Task: estimate the CCSD(T) with measured sublimation enthalpies result for the reaction WCl5(g) + 5/2 CH3OH(g) → W(s) + 5/2 HCHO(g) + 5 HCl(g).
Answer: heat of reaction at 298 K (ΔH) 2.27 eV